PBEsol gives hafnium molybdenum nitride (HfMo$_{3}$N$_{4}$) (No. 12) a calculated band gap of 0.0 eV.
r2SCAN gives cadmium mercury lead selenide (CdHgPb$_{3}$Se$_{5}$) (No. 44) a calculated band gap of 1.0 eV.
r2SCAN predicts that GaAlPSb (No. 156) has a mean atomic volume of 24 Å3/atom.
MACE-MPA-0 (machine-learned potential) predicts that Hf$_{2}$ZrCN$_{2}$ (No. 107) has a ΔH$_{f}$ of -1.6 eV per atom.
In the lab, Cu2FeSnSe4 (tetragonal, I-42m) shows a density of 5.63 g/cm³ (calculated from X-ray cell). PBE predicts that Cu2FeSnSe4 (Fmm2) has an a-axis lattice constant of 8.148 Å, a b of 8.156 Å, a lattice parameter c of 11.35 Å, a crystal density of 5.438 g/cm³, a mean NN distance of 2.449 Å and a shortest Se nearest-neighbour distance of 2.411 Å.
PBE predicts that a sheet of ordered W$_{0.5}$Mo$_{0.5}$Te$_{2}$ (remark: without LO-TO splitting) has a maximum zone-center phonon frequency (no LO-TO splitting) of 278 cm^-1.
PBE+U predicts that Li4CoO3 (Cc) has a maximum spin magnetic moment on a single atom of 2.570 Bohr magnetons.
PBE predicts that Ga$_{2}$Al$_{2}$SiO$_{8}$ (No. 12) ((001)-plane biaxial strain: -1.6%) has a longest Al–X distance (X = first-shell neighbor) of 2.000 Å and an out-of-plane strain ε$_{⊥}$ for the (001) orientation of 0.997 %.
PBEsol predicts that InAl3NAs3 (Cm) has an avg. NN distance at the N site (4 neighbors) of 2.014 Å.
PBE predicts that vanadium tin hafnium selenide (VSnHfSe$_{6}$) (No. 156) (remark: doubtful: it includes the strain energy of another functional's geometry) has a ΔH$_{f}$ of -0.7 eV per atom.
MACE-MPA-0 (machine-learned potential) gives MoCoNiSi6 (I4mm) a G$_{VRH}$ of 60.52 GPa, a modulus of elasticity (Hill average) of 161.4 GPa, a c$_{11}$ of 189.5 GPa, a c$_{12}$ of 128.3 GPa, a c$_{13}$ of 152.2 GPa and a c$_{33}$ of 243.9 GPa.
r²SCAN+rVV10 predicts that titanium tungsten niobium sulfide (TiW$_{2}$NbS$_{8}$) (No. 156) ((0001)-plane biaxial strain: +2%) has a mean density of states in a window of roughly ±0.4 eV centred on E$_{F}$ of 0.285 states/eV per atom.
PET-OMat-S (machine-learned potential) gives ordered NiGe$_{0.5}$Si$_{0.5}$ (No. 25) a ΔH$_{f}$ of -0.3 eV per atom.
PBE gives Pd3Ge2 (P-6m2) (on the lattice of Ni3Ge2) a mean density of states in a window of roughly ±0.2 eV centred on E$_{F}$ of 0.315 states/eV per atom.
LDA predicts that lithium niobium osmium oxide (Li$_{2}$NbOsO$_{6}$) (No. 146) ((0001)-plane biaxial strain: +1.2%) has an a-axis lattice constant of 5.127 Å, a lattice parameter c of 13.35 Å, a crystal density of 6.441 g/cm³, a mean NN distance of 1.942 Å, a shortest Li nearest-neighbour distance of 2.020 Å and a longest Li–X distance (X = first-shell neighbor) of 2.038 Å.
PBEsol gives platinum indium phosphide (Pt$_{5}$InP) (No. 123) (+1.5% equibiaxial strain in (001), other strain components zero) a mean density of states in a window of roughly ±0.2 eV centred on E$_{F}$ of 0.176 states/eV per atom, a total energy per atom referenced to zero strain of 10.82 meV atom⁻¹ and an average in-plane normal stress (+ tensile, − compressive) of 7.343 GPa.